| Formula | Theory | Energy from the start [eV] |
|---|---|---|
| Si: the Si(001) surface with 1 N and 3 O added, structure f14380 | r2SCAN | -0.81 |